When the (100) surface plane of SiGeN₂O (P2₁) (4.8 Å thick film) is calculated with HSE06@PBE, the E_vac − E_VBM is 7.8 eV.
We ran PBE0@PBE on a nanosheet of ordered Cd₀.₅Zn₀.₅ClBr (Cm) (2 monolayers) and found that its E_vac − E_VBM is 8.4 eV.
When a nanosheet of HfSSe (C2/m) (1L) is calculated with r2SCAN+D3(BJ), the E_vac − E_VBM is 6.1 eV.
When the (112̄0) surface plane of ordered LiTa₀.₅Nb₀.₅O₃ (R3̄) (7.7 Å thick film) is calculated with vdW-DF-C09, the E_vac − E_VBM is 6.8 eV.
When the (112̄0) surface plane of SnGeSi (P3m1) (4.2 Å thick hydrogen-passivated film) is calculated with r²SCAN, the E_vac − E_VBM is 5.1 eV.
When the (100) surface of rutile SnO2 (P42/mnm) (11.9 Å film) is calculated with HSE06@PBE, the E_vac − E_VBM is 9.3 eV. In experiments on SnO2 (P42/mnm), the ionisation energy is 7.9 eV.
We ran GGA-PBEsol on the (112̄0) surface plane of Ga₂NP (R3m) (3.5 Å thick film) and found that its E_vac − E_VBM is 5.7 eV.
We ran GGA-PBEsol on a nanosheet of In₃AlGa₂Se₃Te₃ (remark: doubtful) and found that its E_vac − E_VBM is 4.9 eV.